First-principles data

Calculations on the neutral O$_{i}$ defect in Fe$_{3}$Ni$_{20}$B$_{6}$ (iron nickel boride) (space group Fm$\bar{3}$m) (cell size N$_{atoms}$ = 29) with mTASK yield a density of states within about 0.4 eV of the Fermi energy of 0.696 states/eV per atom, a spin polarisation in the vicinity of the Fermi level of -36.17 %, a total spin magnetic moment of the cell of 16.27 Bohr magnetons and a largest local spin magnetic moment μ$_{spin}$ of 3.474 Bohr magnetons.